Computed values

lead zirconate (PbZrO₃) [No. 99], (001) biaxial strain, ε = +1.5% / GGA-PBEsol / strain along the (001) plane normal -1.365 %
Ca2VN3 [C2/c], +0.75% biaxial strain in the (001) plane / GGA-PBEsol / energy relative to the unstrained structure 0.896 meV atom⁻¹ / average of the two in-plane principal stresses (tension taken as positive) 1.400 GPa
SnCdAu₃ [No. 156] / rSCAN / average DOS within approximately ±0.2 eV of the Fermi level 0.270 states/eV per atom
Ir₂Mn₅Zn [No. 38], constrained to the MgMn₅Ir₂ lattice / LAK / average DOS within approximately ±0.2 eV of the Fermi level 0.723 states/eV per atom / near-EF spin polarization -9.00 % / largest local spin magnetic moment μ_spin 3.806 Bohr magnetons
ordered Hf₀.₂₅Zr₀.₇₅O₂ [No. 111] / GGA-PBEsol / lowest Γ-point phonon frequency excluding acoustic modes (imaginary reported as negative) 98.52 cm-1 / average electronic part of the relative permittivity 5.482 / direction-averaged n(0) 2.341 / birefringence n∥ − n⊥ relative to the optic axis -0.120
ordered Zr₀.₅Ti₀.₅S₁.₅Se₀.₅ [No. 156], ε_[112̄0] = +1%, uniaxial / r2SCAN+D3(BJ) / average lateral strain -0.190 %
Zr2IrRuNi2Si4 [C222] / GGA-PBEsol / average DOS within approximately ±0.2 eV of the Fermi level 0.524 states/eV per atom
ordered W₀.₅Mo₀.₅S₁.₅Se₀.₅ [No. 156], (0001) biaxial strain, ε = +1% / PBE+D3(BJ) / lattice constant a 3.211 Å / length of lattice vector c 24.45 Å / density 6.920 g/cc / average distance from each atom to its closest neighbor 2.442 Å / minimum first-shell coordination distance d_min of W 2.420 Å / longest center-to-vertex distance in the W coordination polyhedron 2.420 Å